With HISS, we obtain for CuInSn (#131) (with the lattice vectors of AuInSn) a density of states within about 0.2 eV of the Fermi level of 0.393 states/eV per atom.